crystal  case  method  remark  result
H adatom on Si-terminated Mo3Si(110) at an Si precoverage of 11.8 nm⁻²  simulation cell of 1.35 nm² in the surface plane  rev-vdW-DF2  the surface itself rearranges  net adsorbate charge (Bader partitioning of the electron density) -0.61 e; work function shift upon adsorption -0.01 eV; ω_max of the adsorbate (harmonic) 2015 1/cm
CH3CH2OH adsorbed on Mo(110) precovered with 1.1 PhMe per nm²  simulation cell of 1.75 nm² in the surface plane  rev-vdW-DF2  -  net adsorbate charge (Bader partitioning of the electron density) -0.08 e; work function shift upon adsorption -0.31 eV; ω_max of the adsorbate (harmonic) 3352 1/cm
SiH2I2 adsorbed on Si-terminated tetragonal MoSi2(112) precovered with 5.6 I per nm²  1.24 nm² cell  rev-vdW-DF2  the surface itself rearranges; the search may have missed a lower arrangement of the layer  net adsorbate charge (Bader partitioning of the electron density) 0.00 e; work function shift upon adsorption 0.11 eV; ω_max of the adsorbate (harmonic) 2199 1/cm
RuCl2(CO)3 adsorbed on Ru(0001) precovered with 15.7 Zn per nm²  1.59 nm² cell  rev-vdW-DF2  it may split as it lands  net adsorbate charge (Bader partitioning of the electron density) -0.77 e; work function shift upon adsorption 0.11 eV; ω_max of the adsorbate (harmonic) 2047 1/cm
SiH(NMe2)3 adsorbed on bare InP(110)  not dissociated, surface concentration 0.68E14 cm-2  r2SCAN+rVV10  -  Bader net charge on the adsorbed molecule or its fragments 0.09 e; adsorption-induced vacuum level shift -1.34 eV
adsorbed F2 on the hydroxylated (001) surface of monoclinic HfO2, with 7.6 bridging OH groups per nm²  not dissociated, surface concentration 0.95E14 cm-2  r2SCAN+rVV10  at best metastable, as a reacted form is lower in r2SCAN+rVV10  Bader net charge on the adsorbed molecule or its fragments -0.13 e; adsorption-induced vacuum level shift 0.33 eV
additional adsorbed F atom on IrSi(011) (setting b < a < c) with Si termination and a precoverage of 5.1 F per nm²  simulation cell of 1.57 nm² in the surface plane  rev-vdW-DF2  the surface itself rearranges; the layer rearranges into a higher form than its reference, and a lower one may exist; an adsorbed state may be short-lived  net adsorbate charge (Bader partitioning of the electron density) -0.84 e; work function shift upon adsorption 0.06 eV; ω_max of the adsorbate (harmonic) 657 1/cm
O3/Ir(211) (methylcyclopentadienyl precoverage 1.6 nm⁻²)  simulation cell of 1.82 nm² in the surface plane  rev-vdW-DF2  includes a transfer of charge that depends on the cell, and is probably overstated; an adsorbed state may be short-lived; only a state on top of the layer, and a chemisorbed one may have been missed; it may split as it lands  net adsorbate charge (Bader partitioning of the electron density) -0.52 e; work function shift upon adsorption 0.70 eV; ω_max of the adsorbate (harmonic) 1028 1/cm
dicobalt hexacarbonyl tert-butylacetylene adsorbed on bare Ti(0001)  coverage 0.84 per nm², intact  r2SCAN+rVV10  partly dissociated, with a bond stretched by over 18%; may include a change of the slab's magnetic state; the slab's magnetism is unchecked; the slab's magnetism is probably much exaggerated; at best metastable, as a reacted form is lower in r2SCAN+rVV10; some Bader basins are ill defined  Bader net charge on the adsorbed molecule or its fragments -7.69 e
MgCp2 adsorbed on W(110), with half a layer of O in threefold hollows (2×1)  coverage 0.88 per nm², intact  r2SCAN+rVV10  partly dissociated, with a bond stretched by over 18%  Bader net charge on the adsorbed molecule or its fragments 0.41 e; Δφ upon adsorption -0.72 eV
Cp adsorbed on Al-terminated Ni2Al3(10-11)  -  rev-vdW-DF2  -  net adsorbate charge (Bader partitioning of the electron density) -1.93 e; adsorbate-induced work function change, one adsorbate per 1.21 nm² -0.03 eV; ω_max of the adsorbate (harmonic) 3091 1/cm
Cl2 adsorbed on bare bixbyite-structured In2O3(111)  not dissociated, surface concentration 0.56E14 cm-2  r2SCAN+rVV10  at best metastable, as a reacted form is lower in r2SCAN+rVV10  Bader net charge on the adsorbed molecule or its fragments -0.09 e; adsorption-induced vacuum level shift -0.05 eV
Ni(CO)4(ads) on (Ni,Si)-terminated NiSi(111) with N(CH3)2(ads) already present at 2.6 nm⁻²  simulation cell of 1.16 nm² in the surface plane  rev-vdW-DF2  -  net adsorbate charge (Bader partitioning of the electron density) -0.03 e; work function shift upon adsorption 0.10 eV; ω_max of the adsorbate (harmonic) 2100 1/cm
SiCl4 adsorbed on Co/Si-terminated CoSi(100) precovered with 3.4 PF3 per nm²  1.17 nm² cell  rev-vdW-DF2  -  net adsorbate charge (Bader partitioning of the electron density) 0.04 e; work function shift upon adsorption -0.46 eV; ω_max of the adsorbate (harmonic) 603 1/cm
BF3 on alpha-cristobalite SiO2(101) bearing 4.9 surface F per nm²  not dissociated, surface concentration 0.61E14 cm-2  r2SCAN+rVV10  -  Bader net charge on the adsorbed molecule or its fragments -0.01 e; adsorption-induced vacuum level shift 0.01 eV
dicobalt hexacarbonyl tert-butylacetylene adsorbed on bare rutile SnO2(110)  not dissociated, surface concentration 0.78E14 cm-2  r2SCAN+rVV10  -  Bader net charge on the adsorbed molecule or its fragments 0.04 e; adsorption-induced vacuum level shift -1.41 eV
InMe3 adsorbed on bare Au(111)  not dissociated, surface concentration 0.86E14 cm-2  r2SCAN+rVV10  the real surface's reconstruction is left out; at best metastable, as a reacted form is lower in r2SCAN+rVV10  Bader net charge on the adsorbed molecule or its fragments 0.07 e; Δφ upon adsorption -0.18 eV
Re(0001) with adsorbed O3 and no other surface species or termination layer  not dissociated, surface concentration 0.95E14 cm-2  r2SCAN+rVV10  at best metastable, as a reacted form is lower in r2SCAN+rVV10  Bader net charge on the adsorbed molecule or its fragments -1.00 e; Δφ upon adsorption 0.22 eV
Rh(CH2CHCH2)(CO) adsorbed on Al/Rh-terminated RhAl(110) precovered with 4.0 Al(CH3) per nm²  1.01 nm² cell  rev-vdW-DF2  -  net adsorbate charge (Bader partitioning of the electron density) -0.93 e; work function shift upon adsorption -0.12 eV; ω_max of the adsorbate (harmonic) 3126 1/cm
SiMe3Cl adsorbed on GaN(0001), with H on three in four of the top Ga atoms  coverage 0.95 per nm², intact  r2SCAN+rVV10  the slab has an unscreened polarization field; at best metastable, as a reacted form is lower in r2SCAN+rVV10; a bond of the surface opens  Bader net charge on the adsorbed molecule or its fragments 0.08 e; adsorption-induced vacuum level shift -1.47 eV
CoCl adsorbate on Si-terminated CoSi2(111) bearing 10.8 H atoms nm⁻²  simulation cell of 1.12 nm² in the surface plane  rev-vdW-DF2  -  net adsorbate charge (Bader partitioning of the electron density) -0.55 e; work function shift upon adsorption 0.17 eV; ω_max of the adsorbate (harmonic) 303 1/cm
NbCl5 adsorbate on Si(111) with a complete Si–H termination layer  not dissociated, surface concentration 0.87E14 cm-2  r2SCAN+rVV10  -  Bader net charge on the adsorbed molecule or its fragments -0.07 e; adsorption-induced vacuum level shift 0.13 eV
GaEt3 adsorbed on bare In0.5Ga0.5As(110)  not dissociated, surface concentration 0.69E14 cm-2  r2SCAN+rVV10  the alloy is an ordered stand-in  Bader net charge on the adsorbed molecule or its fragments -0.12 e; adsorption-induced vacuum level shift -0.14 eV
H adatom on mixed-terminated (Ru/Si) CsCl-type RuSi(110) in the presence of 6.2 adsorbed P per nm²  simulation cell of 0.97 nm² in the surface plane  rev-vdW-DF2  -  net adsorbate charge (Bader partitioning of the electron density) -0.13 e; work function shift upon adsorption -0.05 eV; ω_max of the adsorbate (harmonic) 1868 1/cm